BaTiO3 (perovskite, 8 f.u. cell, 4 Nd in place of Ba, 4 Al in place of Ti), one SQS, stress-free, space group Cc
functional: r²SCAN+rVV10
remark: not checked against measurements
mean Al–X distance (X = bonded atom): 1.933 Å
shortest bond distance involving aluminum: 1.896 Å
ECN of Al: 6
maximum displacement d_max of Al from its ideal site: 0.03 Å
maximum displacement d_max of O from its ideal site: 0.28 Å